First-principles data

- MgZnSe2 (P-4m2), niobium on the zinc site, an ordered alloy: r2SCAN+rVV10 (remark: the spin is unsure) N_unpaired (q = +3) 0.0, N_unpaired (q = +2) 1, N_unpaired (q = +1) 2, N_unpaired (q = 0) 3, m_loc(Nb), q = +2, PAW-sphere projection 0.74 μ_B, m_loc(Nb), q = +1, PAW-sphere projection 1.46 μ_B
- aqueous conversion of [MoO3(HPO4)]²⁻ (tetrahedral, singlet, ligand bound by 1 phosphoryl O, protonated at phosphoryl O) to [MoO3(HPO4)(H2O)]²⁻ (octahedral, singlet, ligand bound by 2 phosphoryl O, protonated at phosphoryl O), balanced by liquid water; ligand, in any protonation state: phosphate: PBE0-D3(BJ)/SMD//B3LYP-D4 with no outer waters (remark: not checked against measurements) standard Gibbs energy difference (products − reactants) at 25 °C 24.8 kJ/mol